We ran HSE06 on r²SCAN geometries on a Ga atom (bonded to 5 O at 1.86 to 1.96 Å) in amorphous InGaO_x (In/Ga = 1/2) (quenched, defect-free, sample ID 8) (remark: such values missed their lab check; a learned potential made the glass) and found that its quadrupole coupling C_Q of ⁷¹Ga is 17.3 MHz.
We ran rev-vdW-DF2 on an ordered monolayer of the thiol C12H10S (R-SH → RS* + ½ H2, R = biphenyl-4-yl) on bare NiAl(110) (remark: not checked against measurements; a small difference, which magnifies errors) and found that its reaction energy per added molecule (on going from 3.46 to 4.33 per nm², negative if favourable) is -2.2 eV.
When a Mo–C defect pair (Mo_In–C_O) in bixbyite In2O3 (Ia-3, No. 206) (charge +3, on the In site with 6 O at 2.18 Å, atom: Mo with 1 C at 1.82 Å and 5 O at 2.02 to 2.13 Å, part of the defect) is calculated with r2SCAN meta-GGA, the Bader charge of Mo (ground state) is 2.22 e.
When an ordered monolayer of the sulfonic acid C10H5F17O3S (R-SO3H → RSO3* + H*, R = 1H,1H,2H,2H-perfluorodecyl, H* on a surface anion) on clean MgO(100) (molecular coverage 3.25 nm⁻², 2 per periodic cell) is calculated with optB88-vdW on rev-vdW-DF2 geometries (remark: not checked against measurements), the reaction energy per molecule (from the uncoated surface and the gas, negative if favourable) is -3.30 eV.
When the gas-phase reaction Mo(CO)5(NCMe) → Mo(CO)4(NCMe) + CO (NCMe: acetonitrile) is calculated with a collision-limit estimate on CCSD(T)//PBE0-D3(BJ) (remark: not checked against measurements), the log10 of an upper bound on the high-pressure rate constant in s⁻¹ (200 °C) is 2.1, the log10 of an upper bound on the high-pressure rate constant in s⁻¹ (300 °C) is 5.0 and the log10 of an upper bound on the high-pressure rate constant in s⁻¹ (400 °C) is 6.9.
When interstitial C near SiO2 on the (0001)/(000-1) faces of 4H-SiC, model 3 (SiO2/4H-SiC(0001) Si-face interface 1, 4.8 Å into the amorphous SiO2, neighbours 1 O, 1 Si at q = +2 and 1 O, 2 Si at q = -2) is calculated with r2SCAN meta-GGA (remark: one site in one model; shallow levels aren't counted; includes a wider rearrangement of the stack; the defect moves or rebonds away from this site; its depth differs with its charge), the stable charge with the Fermi level at the VBM of 4H-SiC is 2 e and the stable charge with the Fermi level at the CBM of 4H-SiC is 0.00 e.
We ran r2SCAN meta-GGA on the C_i-O_i defect pair in intermetallic RuAl (Pm-3m, No. 221) (CsCl-structured host, 108-site supercell, separation 3.07 Å, disjoint first-neighbour shells, local environment of C: 2 Al, 4 Ru and of O: 2 Al, 2 Ru) (remark: not checked against measurements) and found that its binding energy (positive if they attract) is -0.276 eV.
When the band of the bend of OH bonded to Si (mixed with the Si-O stretch of OH bonded to Si; motion of the slab's own bonds; 5 modes per cell) at the reacting site after the step O-SiMe3* + Al2Me6 → O-Al2Me5* + SiMe4 (earlier: SiMe3(NMe2) binds at O-H and loses NMe2 as HNMe2) on hydroxylated α-cristobalite SiO2(101) (single silanols, 4.9 OH/nm²) (1.6 nm² per periodic cell) is calculated with r²SCAN+rVV10 (remark: the product may have lower forms), the share of the named motion in the band is 57 %.
We ran r²SCAN+rVV10//rev-vdW-DF2 on the reaction N2O* → NO* + N* on Ir(111) precovered with 1.9 (EtCp) per nm² (1.61 nm² cell) (remark: not checked against measurements; the layer rearranges into a lower form than its reference) and found that its reaction energy (each species adsorbed separately) is -1.07 eV.
When an O atom (bonded to 1 In and 3 Zn; 3.35 Å from the defect) at interstitial H (charge -1; as a hydroxyl; nearest metals Zn at 2.3 Å, Ga at 2.6 Å, In at 2.7 Å, In at 2.7 Å and In at 2.8 Å) in In-Ga-Zn oxide (amorphous, 1:2:1 metal atomic ratio) is calculated with r2SCAN meta-GGA (remark: not checked against measurements; a learned potential made the glass; metals trap two of the electrons, and in HSE06 such forms are almost never as stable as charge +1; includes a lasting rearrangement of the glass; without the cell's charged background, about 0.2 eV higher per unit of positive charge; with the core hole its sign may differ), the initial-state O 1s binding-energy shift (relative to its element's mean in the defect-free film) is 0.53 eV and the initial-state O 1s binding-energy shift (relative to the same atom without the defect) is 0.17 eV.
When an O atom (bonded to 4 Zn; 3.04 Å from the defect) at interstitial H (charge -1; as a hydroxyl; nearest metals Zn at 2.4 Å, Zn at 2.4 Å, Zn at 2.5 Å, Ga at 2.6 Å and Zn at 2.8 Å) in amorphous GaZnO_x (Ga/Zn = 1/5) is calculated with LAK on r²SCAN geometries (remark: such values missed their lab check; a learned potential made the glass; metals trap two of the electrons, and in HSE06 such forms are almost never as stable as charge +1), the quadrupole coupling C_Q of ¹⁷O is 0.97 MHz.
We ran TASK on substitutional Si on an Hf site near the amorphous HfO2/amorphous SiO2 interface (layer: amorphous HfO2, distance from interface 2: 0.3 Å, bonded atoms: 7 O) (remark: one site in one model; involves a charge at which the stack's own anions bond to each other; not converged with the cell's size; the same calculation in HSE06 missed its lab check) and found that its effective correlation energy U (charge +1) is -0.57 eV.
When H_i in a-In-Hf-Zn-O (In:Hf:Zn = 3:1:2) (145-atom supercell, sample 6) is calculated with HSE06 + transition-state theory with r²SCAN prefactors (remark: a learned potential made the glass; the activation energy is too high, to judge by measurements on In-Ga-Zn oxides; corrected for the glass's own relaxation), the log10 of the defect's diffusivity in cm²/s (at 100 °C, Fermi level at the conduction band minimum, with trapping at charge -1) is -23.4, the log10 of the defect's diffusivity in cm²/s (at 200 °C, Fermi level at the conduction band minimum, with trapping at charge -1) is -18.6, the log10 of the defect's diffusivity in cm²/s (at 300 °C, Fermi level at the conduction band minimum, with trapping at charge -1) is -15.5 and the log10 of the defect's diffusivity in cm²/s (at 400 °C, Fermi level at the conduction band minimum, with trapping at charge -1) is -13.4.
We ran RPBE//r²SCAN+rVV10 on the removal of one surface atom as CuCl(g) on initially bare Cu2O(111), after adsorbing 4.8 HCl per nm² (1.24 nm² cell) (remark: not checked against measurements; a rebuilt layer, which a real surface needn't reach; an upper bound) and found that its removal energy (at the easiest site found, with any ligands taken from the surface) is 1.71 eV.
We ran PBEsol on r²SCAN geometries on an additional germanium atom in the amorphous TaC matrix (largest-void insertion with ionic relaxation, mean of the per-site values) (remark: the same calculation in r2SCAN missed its lab check; a learned potential made the glass; the glass settled further at some sites; some hops don't start from their lowest state; single hops understate the barrier to diffusion) and found that its barrier of the easiest single hop is 1.56 eV.
We ran ωB97X-D3(BJ) on gas-phase ligand exchange between Ta(CH3)2I3 and Al(CH3)3 to form Ta(CH3)3I2 and Al(CH3)2I and found that its Ta-C distance (new bond in the first product) is 2.14 Å, its Ta-C Mayer bond order (new bond in the first product) is 1.12, its Hirshfeld charge on the Ta in the first product is 0.61 e, its Al-I distance (new bond in the second product) is 2.47 Å, its Al-I Mayer bond order (new bond in the second product) is 1.13 and its Hirshfeld charge on the Al in the second product is 0.53 e.
When R3m InGaZnO4 with 11.1% of the Ga atoms replaced by Mn (1.4×10²¹ cm⁻³) (Ga and Zn on separate crystal planes, periodically arranged neutral dopants, cell fixed to the undoped r2SCAN one, spin-orbit interaction omitted) is calculated with LAK on r²SCAN geometries (remark: not checked against measurements; the valence band edge is ill-defined), the mean energy of the minority-spin Mn d level in the conduction band (above the valence band edge) is 4.29 eV, the bottom of the minority-spin Mn d level in the conduction band (above the valence band edge) is 3.97 eV, the top of the minority-spin Mn d level in the conduction band (above the valence band edge) is 5.50 eV, the filling of the minority-spin Mn d level in the conduction band is 0.0 % and the share on Mn of the minority-spin Mn d level in the conduction band is 75 %.
When an In atom (bonded to 5 O; 3.02 Å from the defect) at an O vacancy holding one H (charge +1; as H on metal; the missing O was bonded to 1 In and 2 Ga; nearest metals Ga at 1.6 Å, In at 2.5 Å, Ga at 2.8 Å, Ga at 2.8 Å and In at 3.2 Å) in In-Ga-Zn oxide (amorphous, 2:3:1 metal atomic ratio) is calculated with r2SCAN meta-GGA (remark: such values missed their lab check, which had only other elements; a learned potential made the glass; includes a lasting rearrangement of the glass), the quadrupole coupling C_Q of ¹¹⁵In is 172 MHz and the field-gradient asymmetry η is 0.72.
We ran r²SCAN on HSE06 geometries on a Si–Mg defect pair (Si_Al–Mg_Al) in θ-Al2O3 (charge +1, spin 1/2, on the Al site with 4 O at a mean 1.77 Å and the Al site with 6 O at a mean 1.93 Å, about C1 symmetry, nucleus: O with 3 Al at 1.77 to 1.88 Å, 2.6 Å from the atom with the most spin) (remark: HSE06, which gave the structure, may spread the hole too far; in a test radical the isotropic part was over 25% off the all-electron value) and found that its isotropic ¹⁷O hyperfine coupling a is -15.4 MHz and its axial ¹⁷O hyperfine coupling b (A∥ = a + 2b) is -13.8 MHz.
We ran RPBE on r²SCAN geometries on Cd substituting for Ti in TiN (titanium nitride) (Fm-3m, No. 225) (chemical-potential range limited by precipitation of the pure elements or by vacancies forming spontaneously, without other compounds as competing phases) (remark: not checked against measurements) and found that its solution energy (Ti-rich, Cd from bulk Cd) is 4.99 eV and its solution energy (N-rich, Cd from bulk Cd) is 3.22 eV.
When a 5-atom Nb cluster on bare β-Mo2N(001) (lowest form found, unreacted with the surface) is calculated with r²SCAN+rVV10 (remark: this method missed its lab check; rests on an intact structure that is metastable against reacting with the surface; the slab's magnetism may be an artefact), the energy to split into adsorbed clusters of 3 and 2 atoms is 1.95 eV.
We ran r²SCAN+rVV10 on a C atom (in C8H20N2Si; bonded to 2 H, N and C; C-N 1.46 Å, C-C 1.52 Å; one of 2 alike) of reacted SiH2(NEt2)2 (split into C8H21N2Si (on Mo) and H (on Mo)) on clean Mo(110) surface (at a coverage of 0.65/nm²) (remark: other products may be lower) and found that its shortest bond length C-H is 1.09 Å, its longest bond length C-H is 1.10 Å and its height above the adsorbate-free surface's top heavy atom is 3.9 Å.
When a surface W atom (bonded to H, O and 10 W, and to S of the adsorbate; 1.1 Å below the adsorbate-free surface's top heavy atom) beside the adsorbed product of the step H2S → SH* + H* (H2S dissociates at a bond to H) on W(110), with half a layer of O in threefold hollows (2×1) (coverage 0.88 per nm²) is calculated with r²SCAN ΔSCF on r²SCAN+rVV10 geometries (remark: its lab check passed, but had no case like this; the product may have lower forms), the core-level W 4f7/2 binding energy (from the Fermi level, calibrated to one measured line) is 31.71 eV, the core-level W 4f7/2 binding-energy shift (relative to the substrate's own line) is 0.32 eV, the initial-state part of the W 4f7/2 shift (relative to the substrate's own line) is 0.46 eV and the final-state (screening) part of the W 4f7/2 shift (relative to the substrate's own line) is -0.14 eV.
When the breaking of the Sn-O bond in a cluster model of SnO2, Sn(OH)3-OSn(OH)3, on reaction with HF2⁻ in the aqueous phase (no extra explicit H2O, [etchant] = 1 M, pathway where the new group coordinates to the metal first) is calculated with ωB97M-V/SMD//B3LYP-D4 (remark: this method missed its lab check; includes the metal's uptake of water; the metal may hold too few waters; with so few waters the separated reactants lie too high, so the etchant seems too reactive; forms with a further bridge, which can be much lower, were left out), the electronic energy of the third intermediate relative to the separated reactants (with the bond whole and a new group other than water on the metal) is -163.2 kJ/mol and the electronic energy of the fourth transition state relative to the separated reactants (Sn-O breaks) is -112.1 kJ/mol.
We ran PW6B95-D3(BJ)//ωB97X-D3(BJ) on the gas-phase protolysis SiH(CH3)3 + CH3CH2OH → SiH(CH3)2(OCH2CH3) + CH4 (remark: the same calculation in ωB97M-V missed its lab check on activation energies) and found that its activation enthalpy at 298 K (from separated reactants, singlet path) is 171.8 kJ/mol.
We ran LAK on r²SCAN geometries on an O atom (bonded to 3 Ga; 3.63 Å from the defect) at interstitial H (charge +1; as a hydroxyl; nearest metals Ga at 2.4 Å, Zn at 2.6 Å, Zn at 2.6 Å, Ga at 2.6 Å and Zn at 2.7 Å) in amorphous GaZnO_x (Ga/Zn = 1/1) (remark: such values missed their lab check; a learned potential made the glass) and found that its quadrupole coupling C_Q of ¹⁷O is 6.03 MHz.
When a H–W defect pair (H_i–W_Hf) in ordered Hf0.5Zr0.5O2 (Pc, No. 7) (polar orthorhombic phase, Hf and Zr in alternate (001) planes, charge -2, C1 symmetry, local vibrational mode: the 2nd highest of 3) is calculated with r2SCAN meta-GGA, the share of the mode's kinetic energy (on the defect's H) is 0.96.
We ran HSE06 hybrid DFT on a vacant O site with 2 N occupying 2 adjacent O sites, near the amorphous SiO2/amorphous InGaZnO4 interface (6.4 Å from interface 1 on the amorphous InGaZnO4 side) (remark: one site in one model; a metastable level; the glass itself may hold the carrier; a nearby site is lower; a lower state of another sort isn't counted; includes a wider rearrangement of the stack; this method missed its lab check) and found that its transition level above valence band of amorphous InGaZnO4 (+3/+2) is 1.73 eV.
We ran HSE06 hybrid DFT on a Sr–N defect pair (Sr_Hf–N_O) in monoclinic HfO2 (P21/c, No. 14) (charge +2, spin 1/2, on the O site with 3 Hf at a mean 2.08 Å, about C1 symmetry, nucleus: Sr with 7 O at 2.27 to 3.03 Å and 1 N at 2.99 Å, part of the defect, 2.99 Å from the atom with the most spin) (remark: the isotropic part lacks core polarization) and found that its isotropic ⁸⁷Sr hyperfine coupling a is 0.47 MHz and its axial ⁸⁷Sr hyperfine coupling b (A∥ = a + 2b) is -0.11 MHz.
When an O atom (of a hydroxyl; neighbours In at 2.22 Å (which has 5 O), Ga at 2.22 Å (6 O), In at 2.43 Å (6 O); H at 0.971 Å; 0.97 Å from the defect) at interstitial H (charge +1; as a hydroxyl; nearest metals In at 2.6 Å, Ga at 2.6 Å, In at 2.7 Å, In at 2.8 Å and In at 3.5 Å) in amorphous InGaO_x (In/Ga = 2/1) (broadened by 1 eV, energy scale aligned to the experimental peak of ZnO) is calculated with r²SCAN with half a core hole (remark: such values missed their lab check; a learned potential made the glass), the onset of the O K-edge absorption (where the cross-section reaches 0.25 Mb) is 533.28 eV, the centroid of the O K-edge absorption (over 528 to 548 eV) is 539.60 eV and the peak energy of the O K-edge absorption (the only peak) is 536.3 eV.
We ran r2SCAN meta-GGA on P on In's site next to P on In's site in zinc-blende InP (F-43m) (charge 0, C1 symmetry, local vibrational mode: the 15th highest of 15 found about its light atoms, in a phonon gap) (remark: further local modes may be missing) and found that its share of the mode's kinetic energy (on the defect's P with the longer distance to its nearest P) is 0.25, its share of the mode's kinetic energy (on a P 2.29 Å from the defect's P) is 0.14, its share of the mode's kinetic energy (on a P 2.28 Å from the defect's P) is 0.09, its share of the mode's kinetic energy (on a nearby In) is 0.07 and its angle of the motion from a ⟨110⟩ direction (for the defect's P with the longer distance to its nearest P) is 19 degrees.
We ran DD-r²SCAN on a Zn–Li defect pair (Zn_Ga–Li_Ga) in GaN (gallium nitride) (μ_tot(q = 0) = 1 μB, μ_tot(q = -1) = 2 μB, q = -1 in a metastable atomic configuration) (remark: from an extrapolated curve; such barriers missed their lab check, and real ones can be far lower) and found that its classical capture barrier from the configuration-coordinate curves (electron capture at charge 0) is 0.04 eV, its Marcus capture barrier (electron capture at charge 0) is 0.03 eV, its classical capture barrier from the configuration-coordinate curves (hole capture at charge -1) is 1.55 eV and its Marcus capture barrier (hole capture at charge -1) is 0.93 eV.